Computed values

crystal & space group & functional & remark & BaGa2Se4–BaAl2Se4 mixing energy (Cccm endmembers as reference) [meV per atom] \\
\hline
orthorhombic BaAlGaSe4 & Ama2 & AM05 & doubtful: it includes the strain energy of another functional's geometry & 0.687 \\